First-principles data

AlHg₂CuTe₄ in Pmn2₁, No. 31, Mg_Al, growth conditions most conducive to defect formation by r²SCAN+rVV10 with HSE06 band edges → formation energy (EF = Eg/2) 0.15 eV
RbSbS₂ in P-1, No. 2, Hᵢ, growth conditions most conducive to defect formation by r²SCAN+rVV10 with HSE06 band edges → formation energy (EF = Eg/2) 1.25 eV
BiSb7Te12 in C2/m, F on Te's site, site 8j at 0.03 0.38 0.35, in the growth that favours it most by r²SCAN+rVV10 with HSE06 band edges → formation energy (EF = Eg/2) 1.25 eV
AgZn2AlS4 in I-42m, interstitial H, in the growth that favours it most by r²SCAN with HSE06 band edges → formation energy (EF = Eg/2) 1.69 eV
ordered Mg₀.₂₅Zn₀.₇₅O in Cm, No. 8, Cl_O, 2a site at x = 0.31, y = 0, z = 0.3, growth conditions giving the lowest defect formation energy by r²SCAN with HSE06 band edges → formation energy (EF = Eg/2) -0.28 eV
CuAu-ordered Ga₀.₅Al₀.₅N, Alᵢ, growth conditions most conducive to defect formation by r²SCAN with HSE06 band edges (remark: further charges may be stable) → formation energy (EF = Eg/2) 5.58 eV
RhNbGe in F-43m, No. 216, P_Ge, growth conditions most conducive to defect formation by r²SCAN with HSE06 band edges (remark: further charges may be stable) → formation energy (EF = Eg/2) 0.46 eV
rock-salt BaS in Fm-3m, La on Ba's site, in the growth that favours it most by r²SCAN+rVV10 with HSE06 band edges → formation energy (EF = Eg/2) -1.18 eV
CaAl2O4 in P21/m, interstitial Ca, in the growth that favours it most by r²SCAN with HSE06 band edges (remark: further charges may be stable) → formation energy (EF = Eg/2) 2.13 eV
chalcopyrite InCuS₂ in I-42d, No. 122, Mg_Cu, growth conditions most conducive to defect formation by r²SCAN with HSE06 band edges → formation energy (EF = Eg/2) 0.07 eV
Cu₂SiS₃ in Cmc2₁, No. 36, P_Si, growth conditions most conducive to defect formation by r²SCAN with HSE06 band edges → formation energy (EF = Eg/2) 1.88 eV
AcSF in P4/nmm, Zr on Ac's site, in the growth that favours it most by r²SCAN with HSE06 band edges (remark: further charges may be stable) → formation energy (EF = Eg/2) 0.74 eV
PdSe in P42/mbc, interstitial Li, in the growth that favours it most by r²SCAN with HSE06 band edges → formation energy (EF = Eg/2) 0.20 eV
Bi4Te3S3 in R3m, S vacancy, site 3a at 0 0 0.69, in the growth that favours it most by r²SCAN+rVV10 with HSE06 band edges (remark: further charges may be stable) → formation energy (EF = Eg/2) 0.45 eV
GaAlSb2 in R3m, Tm on Ga's site, in the growth that favours it most by r²SCAN+rVV10 with HSE06 band edges → formation energy (EF = Eg/2) 2.20 eV
AlCuGeS₄ in I-4, No. 82, Ga_Ge, growth conditions most conducive to defect formation by r²SCAN with HSE06 band edges (remark: further charges may be stable) → formation energy (EF = Eg/2) 0.04 eV
SrZnPF in P4/nmm, Pr on Sr's site, in the growth that favours it most by r²SCAN with HSE06 band edges (remark: further charges may be stable) → formation energy (EF = Eg/2) 0.05 eV
ordered Hg₀.₅Zn₀.₅S in Pmn2₁, No. 31, Tm_Hg, growth conditions most conducive to defect formation by r²SCAN with HSE06 band edges → formation energy (EF = Eg/2) 0.62 eV
monoclinic NaSbS₂ in C2/c, No. 15, Sb_S, growth conditions most conducive to defect formation by r²SCAN with HSE06 band edges → formation energy (EF = Eg/2) 1.40 eV
ZnBaAsF in P4/nmm, No. 129, As_F, growth conditions most conducive to defect formation by r²SCAN with HSE06 band edges → formation energy (EF = Eg/2) 3.20 eV
MgLi₂Si in P-43m, No. 215, Mg_Li, Wyckoff position 3d (0.5, 0, 0), growth conditions most favorable for the defect by r²SCAN with HSE06 band edges → formation energy (EF = Eg/2) 0.26 eV
B₆P in R-3m, No. 166, Se_P, growth conditions most conducive to defect formation by r²SCAN with HSE06 band edges (remark: further charges may be stable) → formation energy (EF = Eg/2) 0.32 eV
wurtzite AlSb in P63mc, Mg on Al's site, in the growth that favours it most by r²SCAN+rVV10 with HSE06 band edges → formation energy (EF = Eg/2) 0.12 eV
GaMg₂PN₄ in Pmn2₁, No. 31, Gaᵢ, growth conditions most conducive to defect formation by r²SCAN with HSE06 band edges (remark: further charges may be stable) → formation energy (EF = Eg/2) 5.77 eV
BiSb₃Se₆ in P2₁/m, No. 11, Se_Sb, crystallographic site 2e at (0.35, 0.25, 0.93), synthesis conditions most favoring the defect by r²SCAN+rVV10 with HSE06 band edges → formation energy (EF = Eg/2) 0.74 eV
BN in F-43m, No. 216, O_N, growth conditions most conducive to defect formation by r²SCAN with HSE06 band edges (remark: further charges may be stable) → formation energy (EF = Eg/2) 1.33 eV
Bi₅O₁₀N in P2₁/c, No. 14, Liᵢ, μi fixed by the host's decomposition phases by r²SCAN with HSE06 band edges (remark: further charges may be stable) → formation energy (EF = Eg/2) 1.16 eV
Ag3AuSe2 in I4132, Au vacancy, in the growth that favours it most by r²SCAN with HSE06 band edges → formation energy (EF = Eg/2) 0.68 eV
ordered BeTe₀.₇₅Se₀.₂₅ in P-4m2, No. 115, Al_Be, 2g position, fractional coordinates 0, 0.5, 0.61, growth environment where the defect forms most readily by r²SCAN with HSE06 band edges (remark: further charges may be stable) → formation energy (EF = Eg/2) 0.54 eV
wurtzite AlAs, Hᵢ, growth conditions most conducive to defect formation by r²SCAN with HSE06 band edges → formation energy (EF = Eg/2) 1.87 eV
Ca₂SrO₃ in P-3m1, No. 164, Li_Ca, growth conditions most conducive to defect formation by r²SCAN with HSE06 band edges (remark: further charges may be stable) → formation energy (EF = Eg/2) 0.16 eV
Cd₂HgO₃ in R-3m, No. 166, Li_Cd, μi fixed by the host's decomposition phases by r²SCAN with HSE06 band edges → formation energy (EF = Eg/2) 1.55 eV